Relaxed structures from a DFT study of Au on C's site in C (Fd-3m)

They can include metastable forms and reference structures, such as a clean host or a free molecule. Learned potentials proposed many of the starting structures, and made any amorphous part.

A periodic cell (AuC215, charge +2, net moment 1 μB), relaxed in HSE06:
216
Lattice="0 0 10.6793 0 -10.6793 0 10.6793 0 0" pbc="T T T"
C 4.259 -6.929 0.192
C 2.024 -4.693 0.289
C 0.441 -10.236 0.445
C 4.009 -10.242 0.441
C 7.577 -10.247 0.443
C 2.232 -8.471 0.444
C 5.838 -8.508 0.433
C 9.342 -8.458 0.445
C 7.573 -6.679 0.441
C 5.801 -4.902 0.444
C 9.336 -4.89 0.444
C 0.401 -3.071 0.437
C 7.566 -3.111 0.445
C 2.22 -1.326 0.444
C 5.788 -1.333 0.445
C 9.336 -1.327 0.444
C 0.425 -6.669 0.45
C 3.999 -3.095 0.45
C 3.116 -9.355 1.334
C 6.7 -9.37 1.333
C 10.221 -9.357 1.335
C 1.296 -7.594 1.346
C 4.959 -7.628 1.315
C 8.455 -7.568 1.335
Au 3.165 -5.835 1.283
C 6.685 -5.786 1.334
C 10.22 -5.781 1.338
C 1.283 -3.953 1.333
C 4.925 -3.966 1.346
C 8.452 -4 1.336
C 3.111 -2.211 1.338
C 6.687 -2.211 1.335
C 10.215 -2.205 1.337
C 1.33 -0.442 1.336
C 4.898 -0.445 1.335
C 8.456 -0.446 1.335
C 2.222 -10.238 2.228
C 5.79 -10.239 2.225
C 9.338 -10.24 2.228
C 0.41 -8.486 2.241
C 4.006 -8.471 2.218
C 7.569 -8.46 2.225
C 5.801 -6.676 2.218
C 9.336 -6.676 2.229
C 0.42 -4.891 2.228
C 7.568 -4.892 2.228
C 2.221 -3.09 2.228
C 5.816 -3.08 2.241
C 9.337 -3.108 2.227
C 0.438 -1.328 2.227
C 4.006 -1.326 2.229
C 7.57 -1.328 2.228
C 2.024 -6.831 2.425
C 4.161 -4.694 2.425
C 1.326 -9.358 3.124
C 4.897 -9.348 3.117
C 8.452 -9.347 3.118
C 6.679 -7.566 3.117
C 10.215 -7.57 3.126
C 8.452 -5.783 3.119
C 6.688 -3.996 3.124
C 10.225 -3.999 3.121
C 1.329 -2.215 3.121
C 4.9 -2.206 3.126
C 8.454 -2.22 3.119
C 3.114 -0.442 3.119
C 6.677 -0.443 3.118
C 10.229 -0.445 3.119
C 3.104 -7.594 3.154
C 1.284 -5.787 3.166
C 4.924 -5.773 3.154
C 3.117 -3.954 3.166
C 0.438 -10.24 4.012
C 4.005 -10.236 4.009
C 7.564 -10.234 4.007
C 2.209 -8.486 4.04
C 5.784 -8.454 4.004
C 9.335 -8.46 4.012
C 0.401 -6.682 4.048
C 3.999 -6.669 4.025
C 7.566 -6.675 4.009
C 2.222 -4.891 4.029
C 5.816 -4.879 4.04
C 9.337 -4.892 4.012
C 0.442 -3.111 4.008
C 4.013 -3.071 4.048
C 7.571 -3.107 4.012
C 2.222 -1.328 4.012
C 5.79 -1.325 4.012
C 9.343 -1.333 4.008
C 3.115 -9.357 4.908
C 6.675 -9.345 4.894
C 10.23 -9.346 4.899
C 1.323 -7.57 4.914
C 4.896 -7.566 4.899
C 8.451 -7.566 4.899
C 3.112 -5.781 4.909
C 6.687 -5.784 4.908
C 10.215 -5.782 4.914
C 1.329 -3.999 4.904
C 4.9 -3.993 4.914
C 8.454 -4 4.9
C 3.112 -2.205 4.914
C 6.676 -2.22 4.899
C 10.232 -2.222 4.898
C 1.331 -0.445 4.9
C 4.897 -0.442 4.899
C 8.453 -0.444 4.897
C 2.222 -10.24 5.791
C 5.787 -10.235 5.783
C 9.342 -10.235 5.787
C 0.438 -8.46 5.794
C 4.005 -8.458 5.787
C 7.565 -8.456 5.783
C 2.22 -6.676 5.793
C 5.788 -6.675 5.787
C 9.337 -6.675 5.793
C 0.438 -4.892 5.792
C 4.006 -4.89 5.793
C 7.57 -4.892 5.791
C 2.222 -3.108 5.792
C 5.79 -3.108 5.794
C 9.343 -3.112 5.786
C 0.442 -1.333 5.786
C 4.005 -1.327 5.793
C 7.565 -1.333 5.787
C 4.898 -9.35 6.669
C 1.332 -9.347 6.677
C 8.455 -9.346 6.674
C 3.115 -7.568 6.674
C 6.68 -7.568 6.669
C 10.231 -7.566 6.678
C 1.33 -5.783 6.677
C 4.898 -5.784 6.674
C 8.456 -5.785 6.673
C 3.114 -4 6.677
C 6.677 -4.001 6.677
C 10.229 -4 6.675
C 1.331 -2.22 6.675
C 4.897 -2.221 6.678
C 8.453 -2.223 6.676
C 3.115 -0.446 6.673
C 6.676 -0.445 6.674
C 10.232 -0.444 6.676
C 0.443 -10.234 7.565
C 4.007 -10.246 7.552
C 7.567 -10.237 7.562
C 2.225 -8.46 7.56
C 5.793 -8.463 7.551
C 9.346 -8.456 7.564
C 0.441 -6.674 7.563
C 4.009 -6.679 7.557
C 7.577 -6.677 7.552
C 2.222 -4.892 7.561
C 5.79 -4.895 7.56
C 9.338 -4.892 7.559
C 0.438 -3.107 7.559
C 4.005 -3.111 7.563
C 7.564 -3.113 7.565
C 2.222 -1.328 7.559
C 5.787 -1.336 7.564
C 9.342 -1.333 7.564
C 3.117 -9.369 8.43
C 6.68 -9.35 8.449
C 4.908 -7.578 8.429
C 8.46 -7.568 8.449
C 3.116 -5.786 8.444
C 6.7 -5.787 8.43
C 10.221 -5.784 8.442
C 1.326 -3.995 8.441
C 3.114 -2.211 8.442
C 4.898 -0.45 8.449
C 10.235 -9.345 8.454
C 1.333 -7.566 8.451
C 4.897 -4.003 8.451
C 8.452 -4.001 8.452
C 6.675 -2.225 8.454
C 10.23 -2.22 8.453
C 1.331 -0.443 8.452
C 8.455 -0.445 8.453
C 2.225 -10.239 9.339
C 5.793 -10.248 9.336
C 9.346 -10.235 9.343
C 0.446 -8.454 9.345
C 4.017 -8.507 9.292
C 7.578 -8.463 9.336
C 2.232 -6.675 9.328
C 5.838 -6.687 9.292
C 9.342 -6.675 9.341
C 0.41 -4.879 9.313
C 4.006 -4.902 9.328
C 7.569 -4.895 9.339
C 2.209 -3.079 9.313
C 5.784 -3.116 9.345
C 9.335 -3.108 9.339
C 0.438 -1.325 9.339
C 4.005 -1.333 9.341
C 7.565 -1.336 9.342
C 4.908 -9.37 10.221
C 8.46 -9.35 10.231
C 1.333 -9.348 10.233
C 3.135 -7.628 10.171
C 6.7 -7.578 10.221
C 10.23 -7.566 10.233
C 1.296 -5.773 10.205
C 4.958 -5.805 10.171
C 8.455 -5.784 10.231
C 3.103 -3.966 10.205
C 6.679 -4.003 10.233
C 10.215 -3.993 10.229
C 1.323 -2.206 10.229
C 4.896 -2.221 10.233
C 8.451 -2.221 10.233
C 6.68 -0.45 10.231
C 3.115 -0.445 10.231
C 10.231 -0.442 10.233

A periodic cell (AuC215, charge +2, net moment 1 μB), relaxed in HSE06:
216
Lattice="0 0 10.6793 0 -10.6793 0 10.6793 0 0" pbc="T T T"
C 4.161 -6.875 0.244
C 2.024 -4.739 0.244
C 0.438 -10.241 0.442
C 4.006 -10.243 0.44
C 7.57 -10.241 0.441
C 2.222 -8.479 0.441
C 5.816 -8.49 0.428
C 9.338 -8.461 0.442
C 0.421 -6.678 0.441
C 7.568 -6.678 0.441
C 9.336 -4.893 0.44
C 0.41 -3.083 0.429
C 7.569 -3.109 0.444
C 2.222 -1.331 0.441
C 5.79 -1.33 0.444
C 9.338 -1.33 0.441
C 5.801 -4.894 0.451
C 4.006 -3.098 0.451
C 3.112 -9.359 1.331
C 6.687 -9.358 1.334
C 10.215 -9.364 1.332
C 1.284 -7.616 1.337
C 4.925 -7.604 1.323
C 8.452 -7.569 1.333
C 6.685 -5.784 1.335
C 10.22 -5.788 1.331
C 1.296 -3.975 1.323
C 8.455 -4.001 1.334
C 3.116 -2.214 1.335
C 6.7 -2.2 1.336
C 10.221 -2.213 1.334
C 1.331 -0.447 1.333
C 4.898 -0.444 1.334
C 8.456 -0.444 1.334
Au 3.166 -5.734 1.385
C 4.958 -3.941 1.355
C 2.221 -10.243 2.226
C 5.788 -10.237 2.224
C 9.337 -10.242 2.225
C 0.401 -8.498 2.232
C 4 -8.475 2.219
C 7.566 -8.458 2.224
C 5.801 -6.668 2.225
C 9.336 -6.679 2.226
C 0.425 -4.9 2.219
C 7.573 -4.89 2.229
C 2.232 -3.098 2.225
C 5.838 -3.062 2.237
C 9.342 -3.111 2.224
C 0.441 -1.333 2.224
C 4.009 -1.327 2.229
C 7.577 -1.323 2.226
C 2.024 -6.875 2.38
C 4.259 -4.641 2.478
C 1.323 -9.363 3.12
C 4.896 -9.349 3.115
C 8.451 -9.348 3.116
C 3.104 -7.603 3.144
C 6.679 -7.566 3.116
C 10.216 -7.576 3.12
C 1.296 -5.796 3.144
C 8.455 -5.785 3.117
C 6.7 -3.991 3.128
C 10.23 -4.003 3.115
C 1.333 -2.221 3.116
C 4.909 -2.199 3.128
C 8.46 -2.219 3.118
C 3.115 -0.444 3.117
C 6.68 -0.439 3.118
C 10.231 -0.448 3.116
C 4.958 -5.764 3.177
C 3.135 -3.941 3.177
C 0.438 -10.244 4.009
C 4.005 -10.237 4.008
C 7.565 -10.233 4.006
C 2.209 -8.49 4.035
C 5.784 -8.454 4.003
C 9.335 -8.462 4.009
C 0.41 -6.69 4.035
C 4.006 -6.668 4.02
C 7.569 -6.674 4.009
C 2.232 -4.894 4.021
C 9.342 -4.895 4.008
C 0.446 -3.115 4.003
C 7.578 -3.106 4.013
C 2.225 -1.33 4.01
C 5.793 -1.322 4.013
C 9.346 -1.335 4.006
C 5.838 -4.882 4.057
C 4.017 -3.062 4.057
C 3.115 -9.358 4.906
C 6.675 -9.344 4.894
C 10.23 -9.349 4.896
C 1.326 -7.574 4.907
C 4.897 -7.566 4.898
C 8.452 -7.568 4.897
C 3.116 -5.784 4.904
C 6.7 -5.783 4.919
C 10.221 -5.785 4.906
C 1.333 -4.003 4.898
C 4.909 -3.991 4.92
C 8.46 -4.001 4.9
C 3.117 -2.2 4.919
C 6.68 -2.219 4.9
C 10.235 -2.225 4.894
C 1.332 -0.447 4.897
C 4.898 -0.439 4.9
C 8.455 -0.445 4.895
C 2.222 -10.241 5.789
C 5.787 -10.233 5.784
C 9.342 -10.236 5.785
C 0.438 -8.462 5.79
C 4.005 -8.458 5.785
C 7.564 -8.456 5.783
C 2.222 -6.678 5.788
C 5.79 -6.674 5.788
C 9.338 -6.678 5.789
C 0.441 -4.895 5.785
C 4.009 -4.89 5.792
C 7.577 -4.893 5.796
C 2.225 -3.109 5.788
C 5.793 -3.106 5.797
C 9.346 -3.113 5.784
C 0.443 -1.336 5.783
C 4.007 -1.323 5.796
C 7.567 -1.332 5.786
C 1.331 -9.349 6.673
C 4.897 -9.348 6.671
C 8.454 -9.347 6.673
C 3.114 -7.569 6.671
C 6.678 -7.568 6.672
C 10.229 -7.569 6.673
C 1.331 -5.786 6.671
C 4.898 -5.785 6.674
C 8.456 -5.785 6.675
C 3.115 -4.001 6.674
C 6.68 -4.001 6.679
C 10.231 -4.003 6.671
C 1.332 -2.222 6.672
C 4.898 -2.219 6.679
C 8.455 -2.223 6.674
C 3.115 -0.444 6.675
C 6.676 -0.445 6.674
C 10.232 -0.446 6.673
C 0.442 -10.236 7.562
C 4.006 -10.242 7.556
C 7.566 -10.236 7.562
C 2.223 -8.461 7.557
C 5.79 -8.462 7.554
C 9.343 -8.458 7.562
C 0.438 -6.677 7.557
C 4.006 -6.679 7.555
C 7.57 -6.678 7.557
C 2.221 -4.893 7.555
C 5.788 -4.895 7.562
C 9.337 -4.894 7.556
C 0.438 -3.11 7.554
C 4.005 -3.111 7.562
C 7.565 -3.113 7.565
C 2.222 -1.33 7.557
C 5.787 -1.335 7.565
C 9.342 -1.334 7.562
C 3.113 -9.364 8.434
C 6.677 -9.349 8.449
C 1.329 -7.57 8.444
C 4.901 -7.576 8.435
C 8.454 -7.569 8.449
C 3.112 -5.788 8.439
C 6.687 -5.785 8.44
C 10.215 -5.787 8.434
C 1.324 -3.999 8.435
C 4.896 -4.003 8.45
C 8.451 -4.003 8.45
C 3.115 -2.213 8.44
C 10.23 -2.223 8.449
C 1.331 -0.445 8.449
C 4.897 -0.448 8.45
C 10.232 -9.347 8.451
C 6.675 -2.225 8.454
C 8.454 -0.446 8.451
C 2.223 -10.241 9.337
C 5.79 -10.244 9.336
C 9.343 -10.236 9.34
C 0.442 -8.458 9.34
C 4.013 -8.498 9.3
C 7.571 -8.462 9.336
C 2.222 -6.678 9.319
C 5.816 -6.69 9.308
C 9.338 -6.677 9.337
C 0.401 -4.887 9.3
C 4 -4.9 9.324
C 7.566 -4.895 9.34
C 2.209 -3.083 9.308
C 5.784 -3.115 9.344
C 9.335 -3.11 9.336
C 0.438 -1.329 9.336
C 4.005 -1.333 9.34
C 7.564 -1.336 9.342
C 1.329 -9.354 10.228
C 4.901 -9.363 10.222
C 8.454 -9.349 10.229
C 3.117 -7.616 10.183
C 6.688 -7.574 10.224
C 10.225 -7.57 10.228
C 1.284 -5.782 10.183
C 4.925 -5.796 10.195
C 8.452 -5.786 10.229
C 3.104 -3.975 10.195
C 6.679 -4.003 10.232
C 10.216 -3.999 10.222
C 1.326 -2.211 10.224
C 4.897 -2.221 10.232
C 8.452 -2.222 10.23
C 3.114 -0.447 10.229
C 6.678 -0.447 10.23
C 10.229 -0.445 10.229

A periodic cell (AuC215, charge +1, net moment 2 μB), relaxed in HSE06:
216
Lattice="0 0 10.6793 0 -10.6793 0 10.6793 0 0" pbc="T T T"
C 2.021 -4.691 0.197
C 4.165 -6.835 0.284
C 0.439 -10.241 0.443
C 4.007 -10.24 0.442
C 7.57 -10.239 0.443
C 2.221 -8.474 0.448
C 5.815 -8.484 0.437
C 9.339 -8.461 0.443
C 0.429 -6.676 0.442
C 7.57 -6.677 0.442
C 5.804 -4.89 0.449
C 9.339 -4.893 0.439
C 0.407 -3.077 0.43
C 4.006 -3.099 0.442
C 7.571 -3.108 0.443
C 2.223 -1.33 0.439
C 5.791 -1.329 0.443
C 9.336 -1.327 0.441
C 3.114 -9.357 1.335
C 6.687 -9.357 1.335
C 10.211 -9.369 1.335
C 4.928 -7.597 1.33
C 8.454 -7.569 1.334
C 6.687 -5.784 1.335
C 10.226 -5.788 1.33
C 1.292 -3.962 1.309
C 8.457 -4.002 1.333
C 3.118 -2.216 1.33
C 6.7 -2.202 1.335
C 10.218 -2.208 1.33
C 1.332 -0.447 1.333
C 4.899 -0.444 1.334
C 8.454 -0.444 1.334
C 1.279 -7.628 1.352
Au 3.073 -5.742 1.376
C 4.959 -3.949 1.352
C 2.222 -10.244 2.227
C 5.79 -10.238 2.226
C 9.335 -10.246 2.224
C 0.398 -8.506 2.229
C 4.001 -8.474 2.228
C 7.568 -8.459 2.226
C 5.804 -6.67 2.228
C 9.339 -6.68 2.226
C 0.433 -4.902 2.217
C 7.574 -4.891 2.227
C 2.232 -3.103 2.217
C 5.836 -3.067 2.229
C 9.344 -3.112 2.222
C 0.442 -1.334 2.222
C 4.01 -1.33 2.226
C 7.576 -1.325 2.224
C 2.022 -6.922 2.428
C 4.252 -4.691 2.428
C 1.325 -9.369 3.124
C 4.898 -9.351 3.117
C 8.452 -9.35 3.117
C 6.681 -7.567 3.117
C 10.216 -7.579 3.122
C 8.457 -5.786 3.117
C 6.699 -3.994 3.124
C 10.234 -4.006 3.112
C 1.336 -2.224 3.112
C 4.909 -2.206 3.122
C 8.46 -2.222 3.116
C 10.231 -0.451 3.116
C 3.116 -0.447 3.117
C 6.681 -0.442 3.117
C 3.097 -7.628 3.17
C 1.292 -5.81 3.157
C 4.959 -5.767 3.17
C 3.14 -3.962 3.157
C 0.439 -10.247 4.01
C 4.006 -10.241 4.01
C 7.565 -10.235 4.006
C 5.786 -8.455 4.005
C 9.336 -8.463 4.01
C 0.408 -6.689 4.041
C 4.006 -6.676 4.02
C 7.571 -6.676 4.01
C 2.232 -4.902 4.016
C 9.344 -4.896 4.007
C 0.448 -3.118 4.001
C 4.019 -3.077 4.041
C 7.577 -3.109 4.01
C 2.227 -1.334 4.007
C 5.793 -1.326 4.01
C 9.347 -1.337 4.005
C 2.22 -8.506 4.051
C 5.836 -4.89 4.051
C 3.114 -9.369 4.917
C 10.231 -9.351 4.897
C 6.676 -9.345 4.895
C 1.327 -7.579 4.913
C 4.898 -7.568 4.9
C 8.453 -7.569 4.898
C 3.119 -5.788 4.903
C 6.7 -5.784 4.917
C 10.218 -5.789 4.91
C 1.336 -4.006 4.894
C 4.909 -3.997 4.913
C 8.46 -4.003 4.897
C 3.119 -2.208 4.91
C 6.681 -2.222 4.897
C 10.236 -2.227 4.892
C 1.333 -0.451 4.897
C 4.9 -0.443 4.898
C 8.456 -0.446 4.895
C 2.225 -10.246 5.794
C 5.787 -10.234 5.785
C 9.343 -10.237 5.785
C 0.439 -8.463 5.792
C 4.006 -8.461 5.789
C 7.564 -8.457 5.785
C 2.223 -6.68 5.789
C 5.791 -6.676 5.789
C 9.337 -6.678 5.792
C 0.442 -4.896 5.784
C 4.01 -4.893 5.789
C 7.576 -4.894 5.794
C 2.227 -3.112 5.784
C 5.793 -3.109 5.792
C 9.347 -3.114 5.782
C 0.444 -1.337 5.782
C 4.008 -1.327 5.792
C 7.567 -1.334 5.785
C 1.332 -9.35 6.676
C 4.898 -9.347 6.674
C 8.454 -9.347 6.674
C 3.115 -7.569 6.674
C 6.678 -7.568 6.674
C 10.23 -7.569 6.675
C 1.332 -5.786 6.671
C 4.899 -5.785 6.674
C 8.454 -5.785 6.675
C 3.116 -4.002 6.671
C 6.681 -4.002 6.676
C 10.231 -4.003 6.668
C 1.333 -2.222 6.668
C 4.9 -2.22 6.675
C 8.456 -2.224 6.673
C 3.115 -0.444 6.675
C 6.677 -0.445 6.674
C 10.233 -0.446 6.673
C 0.443 -10.235 7.563
C 4.006 -10.239 7.559
C 7.566 -10.235 7.563
C 2.223 -8.459 7.56
C 5.79 -8.459 7.559
C 9.343 -8.457 7.564
C 0.439 -6.676 7.557
C 4.007 -6.677 7.558
C 7.57 -6.676 7.559
C 2.222 -4.891 7.554
C 5.789 -4.893 7.56
C 9.335 -4.894 7.552
C 0.439 -3.109 7.551
C 4.006 -3.108 7.557
C 7.565 -3.112 7.563
C 2.225 -1.325 7.552
C 5.787 -1.334 7.564
C 9.343 -1.334 7.561
C 3.114 -9.357 8.441
C 1.332 -7.567 8.447
C 4.901 -7.57 8.441
C 3.114 -5.783 8.441
C 6.687 -5.784 8.441
C 10.211 -5.784 8.429
C 1.325 -3.994 8.429
C 4.898 -4.001 8.447
C 8.452 -4.002 8.448
C 3.114 -2.201 8.429
C 10.231 -2.222 8.447
C 1.332 -0.442 8.448
C 6.677 -9.347 8.451
C 10.233 -9.345 8.453
C 8.454 -7.568 8.451
C 6.676 -2.223 8.453
C 4.898 -0.445 8.451
C 8.454 -0.445 8.451
C 2.223 -10.238 9.339
C 5.79 -10.239 9.339
C 9.343 -10.234 9.341
C 0.444 -8.455 9.342
C 4.012 -8.484 9.314
C 7.57 -8.459 9.339
C 2.221 -6.67 9.324
C 5.815 -6.681 9.314
C 9.339 -6.676 9.337
C 0.398 -4.89 9.292
C 4 -4.89 9.324
C 7.568 -4.893 9.339
C 2.22 -3.067 9.292
C 5.786 -3.113 9.343
C 9.336 -3.109 9.335
C 0.439 -1.326 9.335
C 4.006 -1.329 9.337
C 7.564 -1.334 9.341
C 1.332 -9.351 10.231
C 4.901 -9.357 10.227
C 8.454 -9.347 10.23
C 3.119 -7.597 10.201
C 6.687 -7.571 10.227
C 10.228 -7.568 10.23
C 1.279 -5.767 10.17
C 4.927 -5.789 10.201
C 8.454 -5.785 10.229
C 6.681 -4.001 10.231
C 10.215 -3.997 10.219
C 3.097 -3.948 10.17
C 1.327 -2.206 10.219
C 4.898 -2.219 10.23
C 8.453 -2.22 10.229
C 3.115 -0.444 10.229
C 6.678 -0.445 10.23
C 10.23 -0.443 10.229

A periodic cell (AuC215, charge -1, net moment 2 μB), relaxed in HSE06:
216
Lattice="0 0 10.6793 0 -10.6793 0 10.6793 0 0" pbc="T T T"
C 1.974 -4.709 0.192
C 4.188 -6.867 0.261
C 0.441 -10.238 0.442
C 4.006 -10.239 0.442
C 7.572 -10.243 0.444
C 2.226 -8.462 0.445
C 5.822 -8.492 0.446
C 9.339 -8.461 0.442
C 0.428 -6.673 0.435
C 7.569 -6.678 0.443
C 9.337 -4.893 0.439
C 0.398 -3.073 0.439
C 4 -3.115 0.449
C 7.568 -3.109 0.444
C 2.222 -1.334 0.441
C 5.789 -1.333 0.445
C 9.334 -1.324 0.443
C 5.798 -4.896 0.45
C 6.694 -9.364 1.333
C 10.216 -9.364 1.335
C 3.115 -9.35 1.334
C 4.938 -7.605 1.316
C 8.455 -7.569 1.334
C 6.683 -5.786 1.338
C 10.226 -5.786 1.33
Au 3.115 -5.693 1.334
C 1.277 -3.965 1.295
C 8.455 -4.003 1.334
C 3.115 -2.226 1.334
C 6.699 -2.203 1.339
C 10.211 -2.203 1.328
C 1.333 -0.447 1.333
C 4.897 -0.446 1.335
C 8.455 -0.443 1.334
C 1.293 -7.605 1.352
C 4.953 -3.965 1.372
C 2.224 -10.239 2.225
C 5.79 -10.238 2.225
C 9.338 -10.243 2.223
C 0.408 -8.492 2.222
C 4.004 -8.462 2.223
C 7.57 -8.461 2.226
C 5.802 -6.673 2.233
C 9.341 -6.678 2.225
C 0.433 -4.896 2.217
C 7.572 -4.893 2.229
C 2.23 -3.115 2.219
C 5.832 -3.073 2.229
C 9.341 -3.109 2.223
C 0.442 -1.333 2.222
C 4.008 -1.334 2.227
C 7.576 -1.324 2.225
C 2.043 -6.867 2.406
C 4.257 -4.709 2.475
C 1.329 -9.36 3.12
C 4.896 -9.346 3.114
C 8.455 -9.349 3.116
C 6.683 -7.567 3.117
C 10.221 -7.573 3.12
C 8.458 -5.786 3.117
C 6.699 -3.998 3.129
C 10.233 -4.006 3.112
C 1.338 -2.227 3.111
C 4.906 -2.209 3.125
C 8.459 -2.221 3.117
C 3.116 -0.446 3.115
C 6.68 -0.442 3.117
C 10.234 -0.448 3.115
C 3.097 -7.605 3.156
C 1.294 -5.807 3.155
C 4.973 -5.76 3.192
C 3.154 -3.965 3.172
C 0.443 -10.242 4.006
C 4.007 -10.238 4.008
C 7.566 -10.234 4.006
C 2.227 -8.492 4.041
C 5.787 -8.455 4.005
C 9.34 -8.46 4.008
C 0.41 -6.677 4.039
C 4.014 -6.673 4.02
C 7.574 -6.677 4.012
C 2.232 -4.896 4.016
C 9.343 -4.894 4.008
C 0.448 -3.118 4.001
C 7.576 -3.11 4.011
C 2.227 -1.333 4.007
C 5.791 -1.328 4.01
C 9.348 -1.335 4.004
C 5.847 -4.9 4.066
C 4.01 -3.073 4.051
C 3.114 -9.364 4.912
C 6.676 -9.345 4.895
C 10.234 -9.348 4.895
C 1.329 -7.573 4.908
C 4.898 -7.567 4.901
C 8.456 -7.569 4.897
C 3.119 -5.786 4.902
C 6.709 -5.783 4.928
C 10.217 -5.788 4.911
C 1.337 -4.006 4.896
C 4.911 -3.998 4.918
C 8.46 -4.002 4.899
C 3.121 -2.203 4.917
C 6.679 -2.222 4.898
C 10.237 -2.226 4.892
C 1.334 -0.448 4.895
C 4.899 -0.442 4.898
C 8.456 -0.446 4.895
C 2.226 -10.243 5.79
C 5.787 -10.234 5.785
C 9.344 -10.236 5.784
C 0.441 -8.46 5.788
C 4.007 -8.461 5.789
C 7.565 -8.457 5.784
C 2.224 -6.678 5.787
C 5.794 -6.677 5.792
C 9.337 -6.676 5.791
C 0.441 -4.894 5.785
C 4.01 -4.893 5.791
C 7.58 -4.896 5.799
C 2.226 -3.109 5.787
C 5.792 -3.11 5.795
C 9.347 -3.113 5.782
C 0.445 -1.335 5.781
C 4.006 -1.324 5.795
C 7.567 -1.334 5.785
C 1.333 -9.349 6.673
C 4.898 -9.349 6.674
C 8.455 -9.347 6.673
C 3.115 -7.569 6.673
C 6.679 -7.569 6.674
C 10.231 -7.569 6.673
C 1.332 -5.786 6.671
C 4.898 -5.786 6.676
C 8.455 -5.785 6.673
C 3.115 -4.003 6.673
C 6.68 -4.002 6.679
C 10.23 -4.002 6.668
C 1.332 -2.221 6.669
C 4.898 -2.221 6.678
C 8.455 -2.224 6.673
C 3.115 -0.443 6.673
C 6.676 -0.446 6.675
C 10.234 -0.446 6.672
C 9.33 -4.896 7.548
C 0.443 -10.234 7.562
C 4.005 -10.243 7.557
C 7.565 -10.236 7.563
C 2.223 -8.461 7.558
C 5.789 -8.46 7.559
C 9.344 -8.457 7.563
C 0.437 -6.677 7.555
C 4.006 -6.678 7.56
C 7.572 -6.676 7.556
C 2.22 -4.893 7.556
C 5.789 -4.894 7.562
C 0.438 -3.11 7.552
C 4.005 -3.109 7.56
C 7.563 -3.113 7.565
C 2.224 -1.324 7.552
C 5.786 -1.335 7.566
C 9.343 -1.334 7.562
C 3.116 -9.364 8.435
C 1.332 -7.567 8.446
C 4.901 -7.573 8.439
C 8.454 -7.569 8.45
C 3.111 -5.786 8.445
C 6.692 -5.788 8.436
C 10.2 -5.783 8.419
C 1.32 -3.998 8.429
C 8.449 -4.002 8.448
C 3.11 -2.203 8.43
C 10.23 -2.222 8.449
C 1.332 -0.442 8.449
C 6.676 -9.348 8.452
C 10.234 -9.345 8.452
C 4.893 -4.006 8.451
C 6.673 -2.226 8.455
C 4.896 -0.448 8.452
C 8.454 -0.446 8.452
C 2.224 -10.238 9.339
C 5.788 -10.242 9.341
C 9.344 -10.234 9.341
C 0.444 -8.455 9.342
C 4.003 -8.492 9.306
C 7.57 -8.46 9.339
C 2.216 -6.673 9.326
C 5.821 -6.676 9.308
C 9.336 -6.677 9.335
C 0.383 -4.9 9.281
C 3.999 -4.896 9.331
C 7.566 -4.894 9.339
C 2.22 -3.073 9.296
C 5.782 -3.117 9.346
C 9.333 -3.11 9.336
C 0.439 -1.328 9.337
C 4.004 -1.333 9.34
C 7.562 -1.335 9.343
C 4.901 -9.36 10.227
C 1.335 -9.346 10.232
C 8.455 -9.349 10.231
C 3.133 -7.605 10.191
C 6.689 -7.573 10.227
C 10.227 -7.567 10.23
C 1.257 -5.76 10.155
C 4.936 -5.807 10.192
C 8.452 -5.786 10.23
C 3.076 -3.965 10.175
C 6.677 -4.006 10.235
C 10.211 -3.998 10.218
C 1.324 -2.209 10.222
C 4.892 -2.227 10.236
C 8.45 -2.221 10.23
C 3.114 -0.446 10.231
C 6.676 -0.448 10.232
C 10.23 -0.442 10.23
